Computed values

ZnAl12 [R-3, #148]; r2SCAN meta-GGA; volume: 15.8 Å³ per atom